Calculated properties

[DFT-r2SCAN] K4HfO4(011) surface in P-1: surface energy = 0.41 J/m2
[DFT-r2SCAN] ZrTiIr(211) surface in Imma: work function = 4.00 eV
[DD-r²SCANH with spin-orbit coupling] AgBi5Nb4O18 in Cm: theoretical band gap = 3.69 eV
[r²SCAN+rVV10] hexagonal VSi2: elongation of the equilibrium shape = 1.06, flatness of the equilibrium shape = 1, share of the equilibrium shape on its main form of face = 46 %, mean surface energy of the equilibrium shape = 2.38 J/m², formation energy of a 5 nm particle = -0.263 eV per atom, sphericity of the equilibrium shape = 0.96
[DFT-HSE06] Ba4Sb2O in I4mm: theoretical band gap = 1.19 eV
[a fit to the RPA's screening (on r²SCAN's bands)] MgAlBO4 in Pnma: inverse range of the screening = 1.50 Å⁻¹
[band alignment in G0W0 (on r²SCAN's bands)] ordered Cd0.2Zn0.8S(11-20) surface in P3m1: ionisation energy by G0W0 = 6.88 eV, electron affinity by G0W0 at the most stable face = 4.02 eV
[r²SCAN+rVV10] AgIn2AsSe2 in I-4m2, neutral Ag vacancy (V_Ag): change of the net moment by a vacancy = 0.00 μB
[PET-MAD, on structures that it relaxed and DFT didn't] Ti5Al2C3 MAX phase(0001) surface (remark: on the Ti side of (0001)): barrier to splitting gaseous H2O by a learned potential, which relaxed the structures = 0.00 eV
[r²SCAN+rVV10] ZnBeTe2 in P-4m2: volume = 25.2 Å³/atom
[DFT-r2SCAN] Be2SnGeP4 in I-4: energy of formation = -0.30 eV/atom
[DFT-PBEsol] CaLa4N4 in I4/m: bulk modulus = 84 GPa
[r²SCAN+rVV10] PbCuF6 in P-1: bulk modulus = 37 GPa
[r²SCAN+U] popovite (Cu5O2(AsO4)2), (111) surface plane: surface energy = 0.61 J/m2
[r²SCAN+rVV10] EuZn2Sb2 in P-3m1: energy of formation = -0.59 eV/atom
[r²SCAN (on a learned potential's structures, which DFT didn't relax again where its forces were small, with any size correction from that potential's own relaxations)] Sc2Fe3Ru in P63/mmc, ion: Fe, by: vacancy, directions: 1: migration barrier for Fe by vacancies along the easiest path = 1.23 eV